At the MS1 level, Re2GaC [P63/mmc] shows a mean atomic volume of 12.3 Å3/atom. At the r2SCAN+rVV10 level, cubic In4 Mg1 O8 Zn1 [F-43m, #216] (uniaxial strain ε = -0.75% along [111]) shows a calculated bandgap of 2.22 eV. At the PET-OMat-S (machine-learned potential) level, Ga2Al3P3As2 [Imm2] (at 2 GPa) shows a mean atomic volume of 21.3 Å3/atom. At the HSE06 level, Sc3Ni2Zn [P4/mmm] (+2.4% biaxial strain in the (100) plane) shows a density of states within about 0.2 eV of the Fermi energy of 0.527 states/eV per atom, a strain energy of 6.378 meV per atom and an average of the two in-plane principal stresses (tension taken as positive) of 2.945 GPa. According to PET-OMAD-S (machine-learned potential), monoclinic Al3 V2 [C2/m, #12] (uniaxial strain ε = +2% along [001]) has a mean atomic volume of 14.4 Å3/atom. According to LDA, monoclinic K2 Se1 Sn1 Te1 [P2_1/m, #11] has a mean atomic volume of 36.2 Å3/atom. At the rev-vdW-DF2 level, hexagonal Cu1 Ga1 Zr1 [P-6m2, #187] shows a mean atomic volume of 16.5 Å3/atom. At the LDA level, tetragonal Au2 In8 Ni1 Pd1 [I4/mmm, #139] (remark: doubtful: it includes the strain energy of another functional's geometry) shows an E_form of -0.28 eV per atom.